Calculated properties

When decomposition of surface-bound RuO(OH) to RuO2* and H* on Ru/Si-terminated CsCl-type RuSi (110) is calculated with r2SCAN+rVV10//rev-vdW-DF2 (remark: this method puts whole depositions too far uphill; the surface itself rearranges), the reaction energy (each species adsorbed separately) is -0.05 eV.

When the reaction [C6H6N]* + Ru(tmm)(CO)3 → [C6H6N]Ru(tmm)(CO)2* + CO (Ru(tmm)(CO)3 = tricarbonyl(trimethylenemethane)ruthenium) at a full inhibitor layer of aniline (bound by aniline + OH* → C6H6N* + H2O; 4.2 per nm²), less one molecule per cell, on amorphous HfO2 with 6.7 OH/nm² (1.19 nm² cell, gas at 10 Pa) is calculated with transition-state theory on HSE06-D3(BJ)//r2SCAN+rVV10 (remark: not checked against measurements; from a constrained structure, not a true saddle; one patch of a glass that a learned potential made; with estimated vibrations), the log10 of the rate constant of the reaction from the adsorbed state in s⁻¹ (250 °C) is -10.6.

We ran r²SCAN on an O atom (bonded to 1 In, 1 Ga and 1 Zn; 3.72 Å from the defect) at an O vacancy holding one H (charge -1; as H on metal; the missing O was bonded to 1 Ga and 2 Zn; nearest metals Zn at 1.6 Å, Zn at 1.7 Å, Zn at 2.1 Å, Zn at 2.2 Å and Zn at 3.3 Å) in amorphous In-Ga-Zn oxide (In:Ga:Zn = 1:1:4) (remark: not checked against measurements; a learned potential made the glass; it may ionize in a larger cell; metals trap two of the electrons, and in HSE06 such forms are almost never as stable as charge +1; includes a lasting rearrangement of the glass; without the cell's charged background, about 0.2 eV higher per unit of positive charge; with the core hole its sign may differ) and found that its initial-state O 1s binding-energy shift (relative to its element's mean in the defect-free film) is -0.16 eV and its initial-state O 1s binding-energy shift (relative to the same atom without the defect) is 0.05 eV.

We ran RPBE on interstitial Cu in CuAl2 (space group I4/mcm) (remark: not checked against measurements) and found that its effective formation energy (stoichiometric crystal at 300 °C) is 1.01 eV.

We ran r2SCAN+rVV10 on HNEt2 adsorbed on amorphous SiO2 with 4.1 OH per nm² (coverage 0.69 per nm², intact) (remark: one small patch, and a learned potential made the glass; the surface is metastable, as it has a lower form; at best metastable, as a reacted form is lower in r2SCAN+rVV10) and found that its deformation energy of the surface is 0.37 eV, its deformation energy of the adsorbate is 0.09 eV, its interaction energy of the deformed adsorbate and surface is -1.54 eV and its nonlocal dispersion term of the adsorption energy is -0.34 eV.

When CHCHCHCHCH(ads) → CHCHCHCHC(ads) + H(ads) on the Ir(111) surface is calculated with RPBE//rev-vdW-DF2, the activation barrier from the adsorbed reactant is 0.36 eV.

When SiI2CH3* → SiICH3* + I* on the Si-terminated tetragonal MoSi2(112) surface is calculated with harmonic transition-state theory on r2SCAN+rVV10//rev-vdW-DF2 (remark: the same calculation in rev-vdW-DF2 missed its lab check on barriers), the log10 of the forward rate constant in s⁻¹ (200 °C) is 7.6, the log10 of the forward rate constant in s⁻¹ (300 °C) is 8.4, the log10 of the forward rate constant in s⁻¹ (400 °C) is 9.0 and the log10 of the backward rate constant in s⁻¹ (300 °C, per site at unit coverages) is 4.5.

We ran r2SCAN+rVV10 on a top Al atom (originally bonded to 5 F) carrying 3 Cl (the surface has 3 F fewer) on amorphous AlF3 (a-AlF3) (1.39 nm² cell) (remark: a state may be metastable; one site of one small amorphous model) and found that its Bader charge of the Al atom is 2.55 e, its total Bader charge of the ligands is -2.42 e, its outward displacement of the Al atom is 0.40 Å, its length of the Al atom's shortest bond to the surface is 1.83 Å and its number of the Al atom's remaining bonds to the surface is 2.